Simulation summary

TiN(100) (clean surface), reaction [C4H9S]* + CCTBA → [C4H9S]Co2(CO)5(C6H10)* + CO (CCTBA = dicobalt hexacarbonyl tert-butylacetylene) at a full inhibitor layer of butanethiol (bound by BuSH → C4H9S* + ½ H2; 5.6 per nm²), A = 1.78 nm², P = 10 Pa by transition-state theory on optB88-vdW//r²SCAN+rVV10 (remark: not checked against measurements; from a constrained structure, not a true saddle; the reference layer relaxed to a lower form; with estimated vibrations) -> log10 of the reaction probability at 250 °C -60.0